BaSrHfTiO6 (space group Pmm2)
functional: GGA-PBEsol
remark: doubtful: the cell and its end members may not have kept one structure
formation energy referenced to the Cm phases of BaSrTi2O6 and BaSrHf2O6: 7.769 meV atom⁻¹